(110) AgZn₄ surface in I4/m, 13.0 Å film by r2SCAN+D3(BJ)-ATM => density of states within about 0.2 eV of the Fermi level 0.308 states/eV per atom
CaZr₅N₆, slab model of the (010) surface, about 15 Å thick ({110} on the underlying cubic axes), with As for the outermost N by HSE => density of states within about 0.2 eV of the Fermi level 0.305 states/eV per atom
(010) CaCoTeO₅ surface in C2/c, 9.2 Å film by GGA-PBEsol => density of states within about 0.2 eV of the Fermi level 0.372 states/eV per atom, spin polarisation near the Fermi level -100 %, largest spin moment on one atom 2.499 μB
(010) Hf₃TaNb₂C₆ surface in C2/m, 14.4 Å film by r2SCAN+SOC => density of states within about 0.2 eV of the Fermi level 0.288 states/eV per atom
(101̄0) Ba₂Pt₂Al surface in R3̄m, 7.5 Å film by HSE => density of states within about 0.2 eV of the Fermi level 0.516 states/eV per atom
(100) YRh₂Ga₂ surface in P4/nmm, 6.3 Å film by DFT-LDA => density of states within about 0.2 eV of the Fermi level 0.492 states/eV per atom
(101) MgTi₂Ir₂ surface in P4/mbm, 10.9 Å film by r²SCAN => density of states within about 0.2 eV of the Fermi level 0.686 states/eV per atom
(110) Mg₃ZrAu₂ surface in Pmc2₁, 4.0 Å film by GGA-PBEsol (remark: doubtful) => density of states within about 0.2 eV of the Fermi level 0.835 states/eV per atom
(010) Ti₂TaRu₃ surface in Cmmm, 6.5 Å film by GGA-PBEsol => density of states within about 0.2 eV of the Fermi level 0.819 states/eV per atom
Y₂CuSe in Cmcm by GGA-PBEsol => density of states within about 0.2 eV of the Fermi level 0.619 states/eV per atom, shear modulus (Hill average) 33.52 GPa, Young's modulus (Hill average) 88.16 GPa, Poisson's ratio (Hill average) 0.315, longitudinal speed of sound in a polycrystal 4.551 km/s, transverse speed of sound in a polycrystal 2.365 km/s
LaZnGa₃, slab model of the (100) surface, about 9 Å thick, with In for the outermost Ga by r²SCAN (remark: doubtful) => density of states within about 0.2 eV of the Fermi level 0.323 states/eV per atom
(010) La₂Fe₂Al₂C surface in C2/m, 10.5 Å film by GGA-PBEsol => density of states within about 0.2 eV of the Fermi level 0.867 states/eV per atom
La₆InSn₂ in P6̄2m by HSE => density of states within about 0.2 eV of the Fermi level 0.923 states/eV per atom
PdNi in C2/m by WC => density of states within about 0.2 eV of the Fermi level 1.510 states/eV per atom, mean Fermi velocity 2.380 10⁵ m/s, spin polarisation near the Fermi level -79.69 %, largest spin moment on one atom 0.814 μB
(110) WMn₂Si surface in Fm3̄m, 4.1 Å film by r²SCAN => density of states within about 0.2 eV of the Fermi level 0.426 states/eV per atom, spin polarisation near the Fermi level -46.58 %, largest spin moment on one atom 2.509 μB
RhPtPd2Ga2 in Pmc21, (110) surface, 10.8 Å film by HSE => density of states within about 0.2 eV of the Fermi level 0.363 states/eV per atom
YPd₂Ga, slab model of the (100) surface, about 7 Å thick by GGA-PBEsol => density of states within about 0.2 eV of the Fermi level 0.627 states/eV per atom
Ta₂NbMo₂S₁₀ in Cm, free-standing 2D crystal, 2 layers by rVV10 => density of states within about 0.2 eV of the Fermi level 0.474 states/eV per atom
(001) MnCo₈ surface in I4/mmm, 6.9 Å film by GGA-PBEsol => density of states within about 0.2 eV of the Fermi level 1.199 states/eV per atom, largest spin moment on one atom 3.669 μB
(010) MgMnZn₆ surface in Amm2, 12.4 Å film by HSE => density of states within about 0.2 eV of the Fermi level 0.299 states/eV per atom, spin polarisation near the Fermi level -27.38 %, largest spin moment on one atom 4.014 μB
(112̄0) hcp nickel surface in P6₃/mmc, 3.7 Å film by GGA-PBEsol (remark: doubtful) => density of states within about 0.2 eV of the Fermi level 1.724 states/eV per atom
(100) AuCu₃In surface in Imma, 8.2 Å film by GGA-PBEsol => density of states within about 0.2 eV of the Fermi level 0.337 states/eV per atom
(100) ZrTiSi₂ surface in Pmn2₁, 3.7 Å film by r²SCAN => density of states within about 0.2 eV of the Fermi level 0.615 states/eV per atom
(010) CaMg₂Rh surface in Pnma, 11.7 Å film by HSE (remark: doubtful) => density of states within about 0.2 eV of the Fermi level 0.412 states/eV per atom
MgYAu₂ in P6₃/mmc by r²SCAN => density of states within about 0.2 eV of the Fermi level 0.615 states/eV per atom
Ta₂Te₂Se in C2/m by r2SCAN+D3(BJ) => density of states within about 0.2 eV of the Fermi level 0.350 states/eV per atom
MgNbZn2 in P4/mmm by r2SCAN+rVV10 => density of states within about 0.2 eV of the Fermi level 0.291 states/eV per atom, mean Fermi velocity 5.802 10⁵ m/s
Y2NO in R-3m by HSE => density of states within about 0.2 eV of the Fermi level 0.218 states/eV per atom, mean Fermi velocity 8.808 10⁵ m/s
(001) Au₂Ga₅ surface in C2/c, 7.4 Å film by PBEsol+D3(BJ) => density of states within about 0.2 eV of the Fermi level 0.364 states/eV per atom
(101̄0) AuZn₅ surface in P6̄2m, 4.1 Å film by r2SCAN+SOC => density of states within about 0.2 eV of the Fermi level 0.362 states/eV per atom
(010) Sc₆NiZn₅ surface in Cmmm, 20.8 Å film by DFT-LDA => density of states within about 0.2 eV of the Fermi level 0.863 states/eV per atom
(100) FePt₂Ga surface in I4/mmm, 5.8 Å film by r²SCAN => density of states within about 0.2 eV of the Fermi level 0.570 states/eV per atom